Q: What does r2SCAN give for W2MnB2 (P4/mbm)?
A: The density is 13.91 g/cm³, the energy above competing phases is -56 meV/atom, the cohesive energy is 6.74 eV/atom and the states at Fermi level is 0.32 per eV per atom.

Task: estimate the r2SCAN result for W$_2$CuAl$_4$Si (Pmm2).
Answer: density 8.32 g/cm³, cohesive energy 4.98 eV/atom and states at Fermi level 0.242 per eV per atom

Task: estimate the HSE06 result for LaAlSiO (P4/nmm).
Answer: density 4.51 g/cm³ and energy above competing phases 120 meV/atom

Q: What does r2SCAN give for BaKNb2O6 (Fm-3m)?
A: The density is 5.73 g/cm³, the energy above competing phases is -3 meV/atom, the cohesive energy is 6.26 eV/atom and the states at Fermi level is 0.19 per eV per atom.

Q: What does r2SCAN give for AgSbO3 (F-43m)?
A: The density is 6.79 g/cm³, the energy above competing phases is -57 meV/atom and the cohesive energy is 3.94 eV/atom.

Q: What does r2SCAN+U give for Zn$_3$MoO$_6$ (R3)?
A: The density is 5.98 g/cm³ and the energy above competing phases is 67 meV/atom.

Task: estimate the r2SCAN result for GaV$_2$O$_4$ (I4$_1$/amd).
Answer: density 5.36 g/cm³, energy above competing phases -24 meV/atom, cohesive energy 5.79 eV/atom and states at Fermi level 0.17 per eV per atom

Q: What does r2SCAN give for Sc3BN (R-3m)?
A: The density is 3.49 g/cm³, the energy above competing phases is 44 meV/atom, the cohesive energy is 5.72 eV/atom and the states at Fermi level is 0.48 per eV per atom.

Task: estimate the r2SCAN result for ZnInGaAsPS (Cm).
Answer: density 4.74 g/cm³, energy above competing phases 79 meV/atom and cohesive energy 3.21 eV/atom

Q: What does PBEsol give for Ba$_2$Pd (P4$_2$/mnm)?
A: The density is 5.00 g/cm³ and the states at Fermi level is 0.37 per eV per atom.

Task: estimate the r2SCAN result for Sr$_3$CaHgSi (P2$_1$/m).
Answer: density 4.33 g/cm³, energy above competing phases 39 meV/atom, cohesive energy 2.54 eV/atom and states at Fermi level 0.52 per eV per atom

Q: What does r2SCAN give for Nd3 O14 Pb1 Sn3 Ta1 (C2/c, No. 15)?
A: The density is 7.72 g/cm³ and the energy above competing phases is 15 meV/atom.

Q: What does r2SCAN give for ScAu$_4$ (I4/m)?
A: The density is 15.62 g/cm³, the energy above competing phases is -37 meV/atom, the cohesive energy is 4.13 eV/atom and the states at Fermi level is 0.29 per eV per atom.

Task: estimate the r2SCAN+U result for InWO$_4$ (Cmmm).
Answer: density 8.29 g/cm³ and energy above competing phases -34 meV/atom

Task: estimate the r2SCAN+rVV10 result for InGa4S5 (Pnnm).
Answer: density 4.11 g/cm³, energy above competing phases 19 meV/atom and cohesive energy 3.76 eV/atom

Q: What does r2SCAN give for V$_3$Ru$_5$CuGe (R3m)?
A: The density is 10.02 g/cm³, the energy above competing phases is -20 meV/atom, the cohesive energy is 5.67 eV/atom and the states at Fermi level is 0.11 per eV per atom.